Crystal & System & Theory & Remark & Result \\
\hline
dissociation of adsorbed CH$_{2}$CCH into adsorbed CH$_{2}$CC and H on Mo(111) & - & r²SCAN+rVV10//rev-vdW-DF2 & not checked against measurements & ΔE$_{rxn}$ (species adsorbed separately) -0.40 eV \\
bond scission of adsorbed CH$_{3}$CH that gives CH$_{3}$* and CH* on the Si-terminated (111) surface of NiSi$_{2}$ & - & r²SCAN+rVV10//rev-vdW-DF2 & not checked against measurements & ΔE$_{rxn}$ (species adsorbed separately) -0.07 eV \\
the reaction Mo(CO)* → Mo* + CO* on Si-terminated tetragonal MoSi2(112) & - & r²SCAN+rVV10//rev-vdW-DF2 & this method puts whole depositions too far uphill & ΔE$_{rxn}$ (species adsorbed separately) 1.37 eV \\
bare Ru(0001) & reaction CHO2* → CHO* + O* at a full inhibitor layer of HCOOH (bound by HCOOH → CHO2* + ½ H2; 7.6 per nm²), 1.57 nm² cell & r²SCAN+rVV10 & this method missed its lab check on layers' densities and losses; the products may lie far above their lowest places & energy of reaction to the adsorbed products 2.12 eV \\
bare TiN(100) & reaction HfCp2Cl2 → Hf(C5H5)Cl2* + C5H5* (HfCp2Cl2 = dichlorobis(cyclopentadienyl)hafnium), 1.16 nm² cell & optB88-vdW//r²SCAN+rVV10 & not checked against measurements & ΔE, separated reactants → adsorbed products, annealed surface -2.15 eV \\
amorphous SiO$_{2}$ with 4.1 OH per 100 Å² of surface & reaction pyrrole → NC4H4* + H* (by N-H scission, opening one of the surface's Si-O bonds), 1.45 nm² supercell & optB88-vdW//r²SCAN+rVV10 & not checked against measurements; one patch of a glass that a learned potential made; the slab has a lower form & energy change of reaction from isolated reactants to adsorbed products -0.06 eV \\
the reaction CH3O* → CH3* + O* on Si-terminated CoSi2(111) & - & RPBE//rev-vdW-DF2 & not checked against measurements & ΔE$_{rxn}$ (species adsorbed separately) -0.26 eV \\
reaction RhO(MeCp)* → RhO* + (MeCp)* on Rh(111) & - & r²SCAN+rVV10//rev-vdW-DF2 & this method puts whole depositions too far uphill; the slab's lower magnetic state isn't used & ΔE$_{rxn}$ (species adsorbed separately) 0.12 eV \\
clean (111) surface of copper & reaction AlMe3 → C3H8Al* + H* (by C-H scission; AlMe3 = trimethylaluminium), 0.88 nm² supercell & optB88-vdW//r²SCAN+rVV10 & not checked against measurements & energy change of reaction from isolated reactants to adsorbed products -0.37 eV \\
the reaction CH3CHC* → CH2CHC* + H* on Si-terminated HfSi(210) (axes b < c < a) & - & optB88-vdW//rev-vdW-DF2 & not checked against measurements & ΔE$_{rxn}$ (species adsorbed separately) 0.13 eV \\
CH$_{3}$CH(CH$_{3}$)CH$_{3}$_ad → CH$_{3}$CH(CH$_{2}$)CH$_{3}$_ad + H_ad on Al-terminated γ-TiAl (110) & - & RPBE//rev-vdW-DF2 & not checked against measurements & ΔE$_{rxn}$ (species adsorbed separately) 0.43 eV \\
cleavage of hydrogen from surface-bound COH, with CO and H both staying adsorbed, on NbSi$_{2}$(10$\bar{1}$2) terminated by silicon & - & rev-vdW-DF2 & not checked against measurements & ΔE$_{rxn}$ (species adsorbed separately) -0.93 eV \\
elementary step SiH$_{2}$N(C(CH$_{3}$)(NCH$_{3}$))(CH$_{3}$)* → SiHN(C(CH$_{3}$)(NCH$_{3}$))(CH$_{3}$)* + H* on the (0001) surface of cobalt & - & rev-vdW-DF2 & not checked against measurements & ΔE$_{rxn}$ (species adsorbed separately) -0.16 eV \\
amorphous Al$_{2}$O$_{3}$ with 7.2 OH per 100 Å² of surface & reaction CH3O3S* + H2 → MeSO3H + H* at a full inhibitor layer of methanesulfonic acid (bound by MeSO3H + OH* → CH3SO3* + H2O; 3.6 per nm²), 1.11 nm² supercell & optB88-vdW//r²SCAN+rVV10 & r2SCAN+rVV10 missed its lab check on layers' densities and losses; one patch of a glass that a learned potential made; the reference surface relaxed to a lower form; the slab has a lower form & energy change of reaction from isolated reactants to adsorbed products 1.47 eV; E(separated products) − E(separated reactants) 2.76 eV; desorption energy E$_{des}$ of the gas-phase product 1.28 eV \\
Si(100)-(2×1), with one Cl on each dimer atom & etch step (*Ge)2(*SiCl)SiCl + Cl(g) → (*Ge)2SiCl2 + *SiCl• (Cl• breaking the Si-Si dimer bond; Ge in place of two of the site's Si neighbours), 1.18 nm² cell & r²SCAN+rVV10 & not checked against measurements; other bonds change too; without the halogen atom's spin-orbit coupling & reaction energy relative to the separated reactants -1.60 eV \\
the reaction Rh(CH2CHCH2)2* → Rh(CH2CHCH2)(CH2CHCH)* + H* on Si-terminated MnP-type RhSi(011) (axes b < a < c) & - & RPBE//rev-vdW-DF2 & this method puts whole depositions too far uphill & ΔE$_{rxn}$ (species adsorbed separately) 0.03 eV \\
amorphous HfO2 with 6.7 OH per nm² & reaction [C4H10O3P]H* + Hf(NMe2)4 → [C4H10O3P]Hf(NMe2)3* + HNMe2 (Hf(NMe2)4 = tetrakis(dimethylamido)hafnium) at a full inhibitor layer of butylphosphonic acid (bound by BuPO3H2 + OH* → PC4H10O3* + H2O; 3.3 per nm²), 1.19 nm² cell & HSE06-D3(BJ)//r²SCAN+rVV10 & not checked against measurements; one patch of a glass that a learned potential made & energy change of reaction from isolated reactants to adsorbed products -1.21 eV \\
clean (110) surface of tungsten & reaction HfCp2Me2 → Hf(C5H5)2Me* + Me* (HfCp2Me2 = bis(cyclopentadienyl)dimethylhafnium) at a full inhibitor layer of ethanol (bound by EtOH → C2H5O* + ½ H2; 6.7 per nm²), 1.48 nm² supercell & rev-vdW-DF2//r²SCAN+rVV10 & not checked against measurements; a product has no bond to the surface, and might desorb; the inhibitors move aside, over an unknown barrier & energy change of reaction from isolated reactants to adsorbed products 1.13 eV \\
the reaction CH2C* → CH2* + C* on Si-terminated IrSi(011) (axes b < a < c) & - & r²SCAN+rVV10//rev-vdW-DF2 & not checked against measurements & ΔE$_{rxn}$ (species adsorbed separately) 0.81 eV \\
CH$_{2}$NH* → CHNH* + H* on the Si-terminated C54-TiSi$_{2}$(111) surface & - & RPBE//rev-vdW-DF2 & not checked against measurements & ΔE$_{rxn}$ (species adsorbed separately) 0.18 eV \\
the reaction SiH4* + Cl* → SiH3* + HCl* on Si-terminated TiSi(210) (axes b < c < a) & - & rev-vdW-DF2 & not checked against measurements & ΔE$_{rxn}$ (species adsorbed separately) 1.17 eV \\
clean (111) surface of platinum & reaction pyridine → C5H4N* + H* (by C-H scission), 1.07 nm² supercell & optB88-vdW//r²SCAN+rVV10 & not checked against measurements; its electronic state is in doubt & energy change of reaction from isolated reactants to adsorbed products -1.62 eV \\
H-covered 4H-SiC(0001) & reaction SiH2(g) + H* → SiH3* (insertion in a surface bond) at a surface Si atom, 0.98 nm² cell & r²SCAN+rVV10 & not checked against measurements; a structure isn't fully relaxed & reaction energy from separated reactants to product -0.98 eV \\
the reaction CH2C(O)CHCCHC* → CCHCCHCO* + CH2* on Ir(111) & - & rev-vdW-DF2 & not checked against measurements & ΔE$_{rxn}$ (species adsorbed separately) 0.21 eV \\
amorphous TiO$_{2}$ with 4.1 OH per 100 Å² of surface & reaction Ru(EtCp)2 → Ru(EtCp)* + EtCp* (Ru(EtCp)2 = bis(ethylcyclopentadienyl)ruthenium), 1.46 nm² supercell & optB88-vdW//r²SCAN+rVV10 & not checked against measurements; one patch of a glass that a learned potential made & ΔE, separated reactants → adsorbed products, annealed surface 0.27 eV \\
otherwise H-covered Si(001)-2×1 with unrebonded SB steps & reaction Br* + H* → HBr(g) (recombinative desorption) at two neighbouring atoms of a step's edge (Si-Br and Ge-H), 4.73 nm² cell & rev-vdW-DF2//r²SCAN+rVV10 & not checked against measurements; a state with two lone dangling bonds may have a lower, spin-polarized form; its electronic state is in doubt & E$_{rxn}$ to fully separated products 2.79 eV \\
Cu$_{2}$O(100) with 5.6 bridging OH per 100 Å² (model for the native oxide on copper) & reaction Ru(tmm)(CO)3 → Ru(tmm)(CO)2* + CO (Ru(tmm)(CO)3 = tricarbonyl(trimethylenemethane)ruthenium) at a full inhibitor layer of acetylacetone (enol) (bound by Hacac + OH* → C5H7O2* + H2O; 2.8 per nm²), less one molecule per cell,, 1.43 nm² supercell & rev-vdW-DF2//r²SCAN+rVV10 & not checked against measurements & energy change of reaction from isolated reactants to adsorbed products 0.94 eV; E(separated products) − E(separated reactants) 1.03 eV \\
formation of HF* and H* from H$_{2}$* and F* on the Si-terminated PtSi (011) facet in the b < a < c cell setting & - & optB88-vdW//rev-vdW-DF2 & not checked against measurements & ΔE$_{rxn}$ (species adsorbed separately) 1.04 eV \\